DFT results

Within hybrid DFT (HSE06), interstitial Ir in 4H-SiC [P63mc] (4H polytype, charge +2, spin 1/2, about Cs symmetry, nucleus: Si with 4 C at 1.76 to 2.04 Å and 1 Ir at 2.18 Å, 2.18 Å from the atom with the most spin) (remark: this charge is never the stable one; sensitive to the k-mesh; the isotropic part lacks core polarization) is found to have a Si-29 contact hyperfine constant of -5.44 MHz and a ²⁹Si anisotropic hyperfine parameter b (with A∥ = a + 2b) of -6.68 MHz.